Calculated properties

With PBE+D3(BJ), we obtain for MoW2S3Se3 (space group No. 8) ((001) in-plane biaxial strain of -0.8%) a calculated E_gap of 0.79 eV.

With HSE, we obtain for Janus SnSSe (space group No. 156) a calculated minimum direct band gap of 2.109 eV.

With GGA-PBE, we obtain for HfZrTi2O8 (space group Pm) (+2% uniaxial strain along [001]) a strain energy per atom of 0.820 meV per atom and a σ_uniaxial (tensile > 0) of 0.689 GPa.

Calculations on Sn2S2SeTe (space group No. 156) with r²SCAN+D3(BJ) yield a mean density of states in a window of roughly ±0.4 eV centred on E_F of 0.221 states/eV per atom.

With AM05, we obtain for ZrTi4N5 (space group Immm) (at 6 GPa) a mean density of states in a window of roughly ±0.2 eV centred on E_F of 0.379 states/eV per atom.

Calculations on an ultrathin sheet of HfZrP2Cl2 with HSE yield a calculated E_gap of 2.87 eV.

With GGA-PBE, we obtain for hafnium dioxide (space group No. 12) a formation enthalpy of -3.57 eV/atom. Experiment gives HfO2 (monoclinic, P21/c) a formation enthalpy of -1144.7 kJ/mol (298 K).

Calculations on GaAuK2I6 (space group No. 123) (lattice fixed to that of K2AuInI6) with WC (remark: doubtful) yield a mean density of states in a window of roughly ±0.2 eV centred on E_F of 0.138 states/eV per atom.